Task: estimate the PET-MAD-S 1.6 (machine-learned potential) result for Ta4BP (space group I422).
Answer: mixing energy relative to Ta2B and Ta2P in the I4/mcm structure -40.72 meV/atom

Q: What does SCAN+rVV10 give for Ta8B3P (space group P422) (remark: doubtful: it includes the strain energy of another functional's geometry)?
A: The mixing energy relative to Ta2B and Ta2P in the I4/mcm structure is -39.13 meV/atom.